{"formula": "CuPt-type InGaP2", "case": "bands: hse06, direction: fastest, kelvin: 300, field: 20, length: 50, height: 0.35", "xc": "ensemble Monte Carlo (on r2SCAN's valleys corrected by HSE06, with an input set by hand)", "remark": "with an input chosen by hand", "transient electron drift velocity averaged over the initial 50 nm at 20 kV/cm [10⁷ cm/s]": 1.93, "Monte Carlo electron mobility along the field [cm²/Vs]": 3600}